First-principles data

MgPd3Au3 (space group No. 176) by r2SCAN+D3(BJ)-ATM -> density of states N(E) averaged over approximately E_F ± 0.4 eV 0.294 states/eV per atom
A15 Mo3Ge, Zn-on-Mo substitution, 1 in 24 by optPBE-vdW -> density of states N(E) averaged over approximately E_F ± 0.4 eV 0.553 states/eV per atom
Mg2CeNi9 (space group R-3m) by DFT (PBEsol) -> density of states N(E) averaged over approximately E_F ± 0.4 eV 1.159 states/eV per atom, spin polarization near E_F -11.47 %, largest local magnetic moment (spin contribution) 0.174 Bohr magnetons
Zr6InAl (space group Pm-3), Mo substituting for Zr, 1 in 24 by DFT (PBEsol) -> density of states N(E) averaged over approximately E_F ± 0.4 eV 1.119 states/eV per atom
Pd2GaS3 (space group Cm) by DFT (PBEsol) -> density of states N(E) averaged over approximately E_F ± 0.4 eV 0.340 states/eV per atom
Ba2IrO4 (space group No. 139), Ca-on-Ba substitution, 1 in 10 by r2SCAN meta-GGA -> density of states N(E) averaged over approximately E_F ± 0.4 eV 0.456 states/eV per atom
HfTa2Nb5N8 (space group No. 1), neutral Nb-on-Ta antisite (site 1 of 2), 32-atom cell by r2SCAN+SOC -> density of states N(E) averaged over approximately E_F ± 0.4 eV 0.247 states/eV per atom
HfV3C4 (space group No. 166), neutral Hf-on-vanadium antisite (site 1 of 2), 32-atom cell by r2SCAN meta-GGA -> density of states N(E) averaged over approximately E_F ± 0.4 eV 0.397 states/eV per atom
L12 FePt3 by HSE06 hybrid DFT (remark: not the ground state) -> density of states N(E) averaged over approximately E_F ± 0.4 eV 0.363 states/eV per atom, spin polarization near E_F -24.42 %, largest local magnetic moment (spin contribution) 3.851 Bohr magnetons [experiment: ordered moment 3.3 μB (Cu3Au type, for Fe, 0 K, saturation moment)]
LaNi2In (space group No. 51) by DFT (PBEsol) -> density of states N(E) averaged over approximately E_F ± 0.4 eV 0.650 states/eV per atom
Ca4Au3Sb (space group No. 139), Pt-on-Au substitution (14-fold site), 1 in 12 by HSE06 hybrid DFT (remark: doubtful) -> density of states N(E) averaged over approximately E_F ± 0.4 eV 0.370 states/eV per atom
ZrCo2Zn (space group No. 123) by BEEF-vdW -> density of states N(E) averaged over approximately E_F ± 0.4 eV 0.347 states/eV per atom
Ni5Ge3 (space group No. 193), Sb-on-Ge substitution, 1 in 12 by DFT (PBEsol) -> density of states N(E) averaged over approximately E_F ± 0.4 eV 0.419 states/eV per atom
infinite-layer SrCuO2 (space group No. 123), Er-on-Sr substitution, 1 in 8 by HSE06 hybrid DFT -> density of states N(E) averaged over approximately E_F ± 0.4 eV 0.152 states/eV per atom, spin polarization near E_F -21.26 %, total magnetic moment per cell 4.774 Bohr magnetons, largest local magnetic moment (spin contribution) 2.969 Bohr magnetons
Sc2AlSi2 (space group P4/mbm) by DFT-LDA -> density of states N(E) averaged over approximately E_F ± 0.4 eV 0.374 states/eV per atom
Ta4CoAl (space group No. 124), neutral Ta vacancy, 24-atom cell by optPBE-vdW -> density of states N(E) averaged over approximately E_F ± 0.4 eV 0.904 states/eV per atom